Simulation summary

Within r2SCAN+U shifted to the HSE06 gap, BaCoO2Cl (space group Cmcm) is found to have a static refractive index n(0) of 1.83, a high-frequency dielectric constant ε<sub>∞</sub> of 3.36, a n(589 nm) of 1.88, a birefringence in the long-wavelength limit of 0.276, a birefringence Δn at 589 nm of 0.319 and a V<sub>d</sub> of 24.